Computed values

crystal; case; functional; remark; harmonic wavenumber [cm-1]
α-cristobalite SiO2(101) surface with 4.9 single silanol groups per nm²; "band of the bend of OH bonded to Si (mixed with the Si-O stretch of OH bonded to Si; motion of the slab's own bonds; the higher in wavenumber of 2 such; one mode per cell) at the reacting site before the step O-MoCl4* + BEt3 → O-MoEtCl3* + BEt2Cl (earlier: MoCl5 binds at O-H and loses Cl as HCl), 1.6 nm² cell"; DFT-PBEsol; such values missed their lab check in r2SCAN+rVV10; 983